## wurtzite GaN with Be on 25% of the cation sites and Ge on 25% of the cation sites, stress-free, one quasi-random Ga24Be12Ge12N48 cell, single domain
r²SCAN+rVV10 results
clamped-ion contribution to the piezoelectric constant e33: -0.81 C/m²
internal-relaxation part of the piezoelectric stress coefficient e33: 1.34 C/m²
C33 (clamped-ion): 498 GPa

## wurtzite GaN co-doped with Mg (16.7% of cation sites) and Sn (16.7% of cation sites), stress-free, one quasi-random Ga32Mg8Sn8N48 cell, single domain
r²SCAN+rVV10 results
clamped-ion contribution to the piezoelectric constant e33: -0.70 C/m²
internal-relaxation part of the piezoelectric stress coefficient e33: 1.80 C/m²
C33 (clamped-ion): 406 GPa